Simulation summary

| Compound | Symmetry | System | Method | Remark | Rigid ΔW_sep per Mn atom (doped minus pure crystal) [eV] | Ideal cleavage strength (rigid separation, estimated at the opening where the r2SCAN stress peaks) [GPa] | Peak traction change Δσ_max/σ_max,0 relative to the pure crystal (estimated at the r²SCAN peak opening) [%] |
|---|---|---|---|---|---|---|---|
| Cu (copper) | Fm-3m | decohesion at a (100) layer of manganese atoms substituting for copper, 3.92 Mn per nm² or 1 per 4 primitive cells of the plane, neutral cell, cut between atomic planes 1.79 Å apart | PBEsol on rescaled r²SCAN geometries | not checked against measurements | 0.14 | 25.0 | 0.3 |